{"formula": "[Hf(C₆H₄NO₂)(OH)(H₂O)₅]²⁺ in aqueous solution", "case": "dodecahedral, singlet, ligand bound by 1 carboxyl O and 1 ring N; ligand, in any protonation state: picolinate", "xc": "B3LYP-D4/C-PCM with no outer waters", "harmonic wavenumber of the highest-frequency mode [cm^-1]": 3834}